Calculations on the etch step Br2(g) → Br (on a further Ge) + Br (on a further Ge), with the surface's Ge-Ge and Ge-Ge parted, and Ge-H formed (the first reaction of Br2 near the Ge-Ge back bond of (*Ge)GeBr3) on Ge(111), with one H on each top Ge atom (1.25 nm² cell) with transition-state theory on r2SCAN+rVV10 (remark: this method missed its lab check on barriers; a lower path may exist; another bond may react more easily) yield a log10 of the rate of passage through the TS in s⁻¹ per free site from the gas-phase reactant at 1 Torr and 25 °C of -4.7, a log10 of the rate of passage through the TS in s⁻¹ per free site from the gas-phase reactant at 1 Torr and 250 °C of -1.9, a log10 of the rate of passage through the TS in s⁻¹ per free site from the gas-phase reactant at 1 Torr and 600 °C of -0.3, a log base 10 of the per-second reaction rate constant of the adsorbed species at 25 °C of -0.6, a log base 10 of the per-second reaction rate constant of the adsorbed species at 250 °C of 4.8 and a log base 10 of the per-second reaction rate constant of the adsorbed species at 600 °C of 7.7.

With transition-state theory on HSE06-D3(BJ)//r2SCAN+rVV10, we obtain for the reaction O-VO(OiPr)2* + H2O → O-V(OH)2(OiPr)2* (addition across a double bond; following O-H* + VO(OiPr)3 → O-VO(OiPr)2* + iPrOH; the grafted V is bonded to one O of the surface) on hydroxylated α-cristobalite SiO2(101) with 4.9 single silanols per nm² (1.63 nm² simulation cell) (remark: not checked against measurements; a higher saddle may lie on the way) a log rate (base 10, s⁻¹ per free site) with the gas at 1 Torr as the initial state, at 100 °C of -5.9, a log rate (base 10, s⁻¹ per free site) with the gas at 1 Torr as the initial state, at 200 °C of -4.5, a log rate (base 10, s⁻¹ per free site) with the gas at 1 Torr as the initial state, at 300 °C of -3.6, a log rate (base 10, s⁻¹ per free site) with the gas at 1 Torr as the initial state, at 400 °C of -2.9, a log10[k(100 °C)/s⁻¹], starting from the adsorbed state of -4.0 and a log10[k(200 °C)/s⁻¹], starting from the adsorbed state of -0.7.

Calculations on the etch step Cl2(g) → Cl (on a further Si and a further Si) + Cl (on the site's own Si), with the surface's Si-Si parted (the first reaction of Cl2 near the Si-Si back bond of (*Si)2SiF2; once the site has reacted with 1 F2) on Si(100)-(2×1), with one F on each dimer atom (1.18 nm² cell) with transition-state theory on r2SCAN+rVV10 (remark: this method missed its lab check on barriers; a lower path may exist; another bond may react more easily) yield a log10 of the rate of passage through the TS in s⁻¹ per free site from the gas-phase reactant at 1 Torr and 25 °C of -0.7, a log10 of the rate of passage through the TS in s⁻¹ per free site from the gas-phase reactant at 1 Torr and 250 °C of 0.5, a log10 of the rate of passage through the TS in s⁻¹ per free site from the gas-phase reactant at 1 Torr and 600 °C of 1.3, a log base 10 of the per-second reaction rate constant of the adsorbed species at 25 °C of 5.7 and a log base 10 of the per-second reaction rate constant of the adsorbed species at 250 °C of 8.2.

Calculations on the etch step (*N)3SiF + HF(g) → (*N)2SiF2 + *NH (HF breaking the Si-N back bond, with a neighbouring group of the surface as the proton's relay) on NH2/NH-terminated β-Si3N4(10-10) (4.5 NH2/nm², 4.5 NH/nm²) (lateral cell size: 1.32 nm²) with transition-state theory on HSE06-D3(BJ)//r2SCAN+rVV10 (remark: r2SCAN+rVV10 missed its lab check on barriers) yield a log10 of the rate of passage through the TS in s⁻¹ per free site from the gas-phase reactant at 1 Torr and 250 °C of -9.6, a log10 of the rate of passage through the TS in s⁻¹ per free site from the gas-phase reactant at 1 Torr and 600 °C of -4.7, a log base 10 of the per-second reaction rate constant of the adsorbed species at 25 °C of -23.7, a log base 10 of the per-second reaction rate constant of the adsorbed species at 250 °C of -8.1 and a log base 10 of the per-second reaction rate constant of the adsorbed species at 600 °C of 0.2.